Task: estimate the LAK result for tetragonal AgCuAu₆Sc₄ (space group #107).
Answer: N(E) within ~0.4 eV of EF 0.329 states/eV per atom